Calculated properties

Formula; Space group; Case; Functional; Result; measured
Cd6SSe5; R3; -; r2SCAN meta-GGA; "calculated largest spacing between adjacent energy levels near the Fermi level 1.168 eV; calculated ε(lowest unoccupied) − ε(highest occupied) 1.168 eV"; -
HfTiO4; Pmma; -; PBEsol+U; "calculated largest spacing between adjacent energy levels near the Fermi level 3.997 eV; calculated ε(lowest unoccupied) − ε(highest occupied) 3.997 eV"; HfTiO4 (orthorhombic, Pbcn): optical gap 3.42 eV (nanostructure, nanocrystalline sputtered film, allowed indirect transition, optical transmission)
WMo3S5Se3; P3m1; neutral W antisite on the Mo site (W_Mo) (site 3 of 3), 36-site supercell; HSE06 hybrid DFT; "calculated largest spacing between adjacent energy levels near the Fermi level 1.172 eV; calculated ε(lowest unoccupied) − ε(highest occupied) 1.172 eV"; -
ilmenite-type BiNaO3; -; -; optB88-vdW; "calculated largest spacing between adjacent energy levels near the Fermi level 0.792 eV; calculated ε(lowest unoccupied) − ε(highest occupied) 0.792 eV"; band gap 2.53 eV
Cu2Na2TeO6; C2/m; neutral Na-site vacancy (V_Na), 33-site supercell; PBE0+D4; "calculated largest spacing between adjacent energy levels near the Fermi level 2.574 eV; calculated ε(lowest unoccupied) − ε(highest occupied) 0.000 eV; total magnetization of the cell 1 μ_B; largest single-site spin moment (m_max) 0.742 μ_B"; -
SrH4O3; Pmc21; -; r2SCAN+rVV10; "calculated largest spacing between adjacent energy levels near the Fermi level 4.892 eV; calculated ε(lowest unoccupied) − ε(highest occupied) 4.892 eV"; -
ScInO3; R-3; neutral In-on-Sc antisite, 40-atom cell; HSEsol; "calculated largest spacing between adjacent energy levels near the Fermi level 4.437 eV; calculated ε(lowest unoccupied) − ε(highest occupied) 4.437 eV"; -
HfNI; -; neutral N vacancy in a sheet, under -2% of biaxial strain in its plane, 24-atom cell; revPBE; "calculated largest spacing between adjacent energy levels near the Fermi level 0.673 eV; calculated ε(lowest unoccupied) − ε(highest occupied) 0.000 eV"; -